First-principles data

non-crystalline InGaZnO₄, O atom (bonded to 1 In, 1 Ga and 2 Zn; 3.18 Å from the defect) at interstitial H (charge +1; as a hydroxyl; nearest metals Zn at 2.3 Å, Zn at 2.3 Å, Zn at 2.5 Å, In at 2.6 Å and Ga at 2.9 Å) by LAK on r2SCAN geometries (remark: such values missed their lab check; a learned potential made the glass) → quadrupole coupling C_Q of ¹⁷O 2.82 MHz